According to r2SCAN+rVV10, HgV2Te4 (C2/m) has a magnetic moment of 0.00 μ_B/atom.

According to r2SCAN, LaPt6Ga4 (P-6m2) has a DOS(E_F) (with SOC) of 0.44 per eV per atom.